clean (111) surface of Ir, reaction Ru(EtCp)2 → C14H17Ru* + H* (dissociative adsorption), surface cell area 1.02 nm² by r2SCAN+rVV10 (remark: other bonds change too; the product has a lower form) => ΔZPE of reaction (separated reactants → product) -0.16 eV
α-cristobalite SiO2(101) with 4.9 single silanols per nm², band of the O-H stretch of weakly hydrogen-bonded OH bonded to Si (the highest in wavenumber of 3 such; one mode per cell) at the reacting site after the step Hf-O-H* + TiCl4 → Hf-O-TiCl3* + HCl (earlier: HfCl4 binds at O-H and loses Cl as HCl, then H2O replaces the grafted group's Cl with OH, releasing HCl (three times)), 1.6 nm² cell by r2SCAN+rVV10 (remark: such values missed their lab check in r2SCAN+rVV10; the product may have lower forms) => harmonic vibrational frequency 3779 1/cm, harmonic frequency with H replaced by D 2753 1/cm
a-In–Ga–Zn–O with cation ratio In:Ga:Zn = 3:2:1, In atom (bonded to 5 O; to 6 O without the defect; 2.42 Å from the defect) at an O vacancy (charge 0; the missing O was bonded to 1 In, 1 Ga and 2 Zn; nearest metals Ga at 1.7 Å, Zn at 2.0 Å, In at 2.4 Å, Zn at 2.5 Å and Ga at 3.2 Å) by HSE06 on r2SCAN geometries (remark: such values missed their lab check, which had only other elements; a learned potential made the glass) => ¹¹⁵In nuclear quadrupole coupling constant (C_Q) -160 MHz
cubic In2O3, Ti on the In site next to C on the O site, charge +1, C1 symmetry, local vibrational mode: the 2nd highest of 2 by r2SCAN meta-GGA (remark: its lab check passed, but had no case like this) => ¹²C→¹³C isotope shift of the harmonic frequency for the defect's C atom -12.8 1/cm, harmonic isotopic shift on replacing ¹⁶O with ¹⁸O at a site 1.51 Å from the defect's C -11.5 1/cm
slab of GaN with Si3N4-covered polar faces, Si atom (bonded to 2 N at 1.76 to 1.77 Å and 2 Si at 2.41 to 2.48 Å; 1.8 Å from the defect's centre; 4.5 Å into the amorphous Si3N4 from the interface at the Ga face (0001) of GaN) at an N vacancy (charge -1; 5.1 Å into the amorphous Si3N4 from the interface at the Ga face (0001) of GaN) in a stack by HSE06 hybrid DFT (remark: one small model of the interface; includes a wider rearrangement of the stack; atoms move off their sites; a lower structure may be missing) => ground-state intrinsic atomic orbital (IAO) charge on the silicon atom 0.60 e
HF2⁻ attack on Si(SiH3)3–Br (molecular model of silicon after a halogen etch) in water with rupture of the Si–Br bond, associative attack at 1 molar etchant, with 3 more water molecules included explicitly by ωB97M-V/SMD//B3LYP-D4 (remark: this method missed its lab check; no saddle was found, so a constrained structure stands in for it) => electronic energy of transition state 1 (silicon–fluorine bond formation) referenced to the infinitely separated reactants -41.4 kJ/mol, electronic energy change from the isolated reactants to transition state 2 (Si-Br bond dissociation) -84.9 kJ/mol
alpha-Ga2O3 in R-3c, no. 167, S on the O site, neutral defects, 1 × 10²⁰ cm⁻³, directionally averaged by PBEsol (partly with r2SCAN force constants) + T-matrix and Boltzmann transport (remark: the same calculation in r2SCAN missed its lab check) => lattice thermal conductivity suppression (1 − κ_L/κ_L,0) at 300 K 9.9 %, thermal resistivity increment ΔW (300 K) 7.2 m K/kW
ordered Mg0.5Zn0.5O in Pmc2_1, no. 26, Pd on the Mg site, ordered phase of the alloy by r2SCAN meta-GGA (remark: the spin is unsure) => no. of unpaired electrons for defect charge +2 2, no. of unpaired electrons for defect charge +1 3, no. of unpaired electrons for defect charge 0 2, no. of unpaired electrons for defect charge -1 1, m_loc(Pd), q = +2, PAW-sphere projection 0.91 μ_B, m_loc(Pd), q = +1, PAW-sphere projection 1.57 μ_B
hydroxylated m-HfO2(001) slab with 7.6 bridge-bonded OH per nm² of surface, surface Hf atom (bonded to 6 O, and to N of the adsorbate; 1.1 Å below the adsorbate-free surface's top heavy atom) beside reacted Sn(NMe2)4 (turned into C8H25N4Sn (with H from the slab, on Hf and O)), at a coverage of 0.95/nm² by r2SCAN ΔSCF on r2SCAN+rVV10 geometries (remark: its lab check passed, but had no case like this; other products may be lower; less sure for a transition metal in a compound) => Hf 4f7/2 relative binding energy (substrate line set to zero) 0.06 eV, initial-state term of ΔE_B(Hf 4f7/2) relative to the substrate line 0.02 eV, final-state relaxation term in BE(Hf 4f7/2) − BE(substrate Hf 4f7/2) 0.04 eV
ZrO2(-111) (monoclinic phase, bare surface), ligand transfer O* + COF2 → O-COF* + F*, which hands F to a top Zr atom (originally bonded to 6 O), surface unit cell of 1.33 nm² by transition-state theory on r2SCAN+rVV10 (remark: not checked against measurements; a higher saddle may lie on the way; a lower path may exist; the ligand ends on another atom; the saddle covers only a later part of the step) => lg(k/s⁻¹) at 150 °C, reactant already adsorbed 10.7, lg(k/s⁻¹) at 250 °C, reactant already adsorbed 11.0, lg(k/s⁻¹) at 350 °C, reactant already adsorbed 11.2
a-In–Ga–Zn–O with cation ratio In:Ga:Zn = 1:3:6, O atom (bonded to 1 Ga and 3 Zn; to 1 In, 1 Ga and 2 Zn without the defect; 3.44 Å from the defect) at interstitial H (charge -1; as a hydroxyl; nearest metals Zn at 2.6 Å, Zn at 2.6 Å, Zn at 2.6 Å, Ga at 2.7 Å and Zn at 2.7 Å) by HSE06 on r2SCAN geometries (remark: such values missed their lab check; a learned potential made the glass; metals trap two of the electrons, and in HSE06 such forms are almost never as stable as charge +1; includes a lasting rearrangement of the glass) => ¹⁷O quadrupolar coupling constant C_Q -2.21 MHz
additional potassium atom in the amorphous W2C matrix, largest interstitial voids as initial sites, relaxed, arithmetic mean over sites by r2SCAN meta-GGA (remark: not checked against measurements; a learned potential made the glass; an estimate, as the glass settled further at some sites) => dissolution energy relative to bulk K 5.30 eV
anatase (TiO2), Zn on the Ti site, spin-polarized, total moment 2 μB at charge state +2 and 1 μB at charge state +1 by HISS (remark: the same atoms are lower as another defect; such values missed their lab check) => ħω_eff, charge state q = +2, along the +2/+1 configuration coordinate 43 meV, Franck–Condon shift d_FC in charge state +1, from the geometry of charge state +2 1.65 eV, electron–phonon coupling strength (Huang–Rhys factor) in charge state +1, from the geometry of charge state +2 32, ħω_eff, charge state q = +1, along the +2/+1 configuration coordinate 48 meV, emission linewidth at 0 K for electron capture by the +2 charge state 0.68 eV
clean InP(110), reacted SF6 (split into F3S (with no bond to the surface), 2 × F (on In) and F (on P)), at a coverage of 0.68/nm² by r2SCAN on r2SCAN+rVV10 geometries (remark: other products may be lower) => ΔE_vac (adsorbate-covered minus adsorbate-free surface) -0.02 eV
initially bare Si(111), with adatoms and rest atoms (2×2), after adsorbing 7.8 Cl per nm², 1.53 nm² cell by r2SCAN+rVV10 (remark: a rebuilt layer, which a real surface needn't reach) => total number of ruptured back bonds in the cell 10
rutile cell of 16 TiO2 formula units with 1 Ti replaced with La and 1 Li inserted interstitially, most favorable arrangement found, P1 symmetry, no external stress by DD-PBE0 on r2SCAN+rVV10 geometries (remark: not checked against measurements; the rutile cell is partly reconstructed; the rutile cell can't hold a distortion that may lower it) => calculated electronic band gap 3.32 eV
reaction Cu(hfac)* → Cu(CF3C(O)CC(CF3)O)* + H* on Al/Cu-terminated θ-CuAl2(101), hfac: hexafluoroacetylacetonate by optB88-vdW//rev-vdW-DF2 (remark: the same calculation in rev-vdW-DF2 missed its lab check; the barrier may be too low, as DFT didn't follow the whole path) => activation barrier relative to the adsorbed reactant 1.98 eV
wurtzite GaN, Fe on the Ga site next to Be on the Ga site, charge -1, spin 5/2, about C1 symmetry, nucleus: Be with 4 N at 1.82 to 1.84 Å, part of the defect, 3.13 Å from the atom with the most spin by HSE06 hybrid DFT => isotropic hyperfine coupling constant for ⁹Be -0.46 MHz, dipolar hyperfine coupling constant T of ⁹Be (A∥ = a_iso + 2T) -0.35 MHz, C_Q(⁹Be) -0.06 MHz, Voronoi atomic spin population ρ 0.011 electrons, s contribution to the site's PAW-sphere spin magnetisation 0.001 electrons, integrated p spin density inside the atomic PAW sphere 0.004 electrons
gaseous Si(NMe2)2(OiPr), name: bis(dimethylamido)(isopropoxo)silicon by binary-encounter-Bethe (BEB) theory on G0W0 levels//ωB97X-D3(BJ) (remark: not checked against measurements) => total electron-impact ionization cross section at 8 eV 0.138 Å², total electron-impact ionization cross section at 10 eV 0.830 Å², total electron-impact ionization cross section at 12 eV 1.87 Å², total electron-impact ionization cross section at 15 eV 4.65 Å², total electron-impact ionization cross section at 20 eV 11.5 Å², total electron-impact ionization cross section at 30 eV 21.5 Å²
N3 Ta4 in I4/mmm, no. 139, H at an interstitial site, 1 bar H2 atmosphere, in the absence of compound formation by r2SCAN meta-GGA (remark: not checked against measurements) => common logarithm of the equilibrium H-to-host atom ratio in solid solution at 100 °C -3.4, common logarithm of the equilibrium H-to-host atom ratio in solid solution at 400 °C -3.6, common logarithm of the equilibrium H-to-host atom ratio in solid solution at 800 °C -3.6
elementary step CCHCHCCHC* → CHCCHCHC* + C* on an Mo/Si-terminated tetragonal MoSi2(110) slab by rev-vdW-DF2 => length of the breaking C-C bond at the TS 2.40 Å, modulus of the imaginary harmonic frequency of the transition structure on a rigid slab 227 1/cm, net charge on the adsorbate at the saddle point (Bader partitioning) -4.46 e, ZPE correction to the forward barrier -0.11 eV
bare Au(111), ordered monolayer of the phosphonic acid C4H11O3P (R-PO(OH)2 → RPO3* + H2, R = butyl) by rev-vdW-DF2 (remark: not checked against measurements; without the herringbone reconstruction; a small difference, which magnifies errors) => reaction energy per additional molecule as coverage goes from 3.43 to 3.92 nm⁻² (negative if favourable) 1.4 eV, reaction energy per additional molecule as coverage goes from 3.92 to 4.58 nm⁻² (negative if favourable) 1.4 eV
a-In-Sn-O (In:Sn = 9:1) containing an H_i defect by r2SCAN meta-GGA (remark: a learned potential made the glass; not checked against measurements; the RPA puts such levels lower in energy; some of its traps are shallow in r2SCAN, and may ionise in a larger cell) => standard deviation over sites of the Fermi level at which charge states +1 and -1 have equal formation energy 0.26 eV, standard deviation among sites of the charge-state transition level (+1/-1), after any energetically downhill hop in either charge state 0.26 eV
the reaction Co(CH2CHCH2)(CO)3* → Co(CH2CHCH)(CO)3* + H* on Si-terminated CoSi2(111) precovered with 8.1 Cl per nm², 1.49 nm² cell by RPBE//rev-vdW-DF2 (remark: the surface itself rearranges; the barrier may be too high, as the path starts above the reactants' lowest state; the layer rearranges into a higher form than its reference, and a lower one may exist; the reactant is unbound in this method, so this means little) => activation barrier relative to the adsorbed reactant 3.26 eV